PtAg<sub>4</sub> (#87) | r2SCAN, from the Fermi surface | ⟨ħω_p⟩ 6.60 eV